First-principles data

orthorhombic ZnSrO2 (Pna21) by r²SCAN => me* along a 0.33 m_0, electron mass parallel to the b-axis 0.38 m_0, electron effective mass along c 0.39 m_0